Simulation summary

Formula, Space group, Case, Functional, Result
LiScI4, "C2/m, No. 12", "2D slab, thickness 1 layer", HSE06+D3, theoretical lowest direct bandgap 2.666 eV
SrMgTiPt2, "I-4m2, No. 119", "(100) slab, 4.3 Å thick layer", HSE, theoretical energy gap 0.00 eV